With DD-PBE0 on HSE06 geometries, we obtain for a defect pair of Zr-site Mg and O-site C in monoclinic zirconium dioxide [P2₁/c, no. 14] (charge +1, spin 1/2, on the O site with 3 Zr at a mean 2.09 Å, about C1 symmetry, nucleus: Zr with 7 O at 2.05 to 2.30 Å, 3.0 Å from the atom with the most spin) (remark: this charge is never the stable one) an e²qQ/h (⁹¹Zr) of -21.5 MHz and a net unpaired spin inside the atomic Voronoi polyhedron of 0.023 electrons.